Calculations on LiNaSO4 (space group I-4) with MACE-MPA-0 (machine-learned potential) yield an isotropic shear modulus μ (Hill approximation) of 13.59 GPa, a Hill-averaged Young's modulus of 36.34 GPa, an elastic modulus C11 of 58.14 GPa, an elastic modulus C12 of 27.42 GPa, an elastic modulus C13 of 29.28 GPa and an elastic modulus C33 of 47.29 GPa.

Calculations on HfAg₅ (space group P4/mmm) with LDA yield a spectral reflectance at 589 nm of 76.17 %, a n(589 nm) of 1.310, a n(193 nm) of 1.052 and an extinction coefficient κ (λ = 193 nm) of 1.575.

Calculations on TiW₆Al (space group P4/mmm) with r2SCAN yield a calculated band-gap energy of 0.00 eV.

Calculations on wolframite-type NiMoO4 (space group P2/c) (spins parallel) with r2SCAN yield a net spin moment of 0.33 μB per atom.

With r2SCAN, we obtain for KBiSTe (space group R3m) an average electron effective mass of 0.20 m_0.

Calculations on MoIr (space group Pm3̄m) with PBEsol+DMFT yield a max. long-lived d moment (PM state) of 0.278 Bohr magnetons, a highest instantaneous on-site magnetic moment of the d electrons of 1.808 Bohr magnetons and a quasiparticle mass enhancement of 1.121.

Calculations on BaMg₂Au₂ (space group I4/mmm) (-0.75% uniaxial strain along [001]) with LDA yield an average volume per atom of 23.6 Å^3/atom.

Calculations on NbCoCu₄ (space group F4̄3m) (+3% biaxial strain in the (001) plane, other dimensions held) with r2SCAN yield an average in-plane normal stress (+ tensile, − compressive) of 11.37 GPa.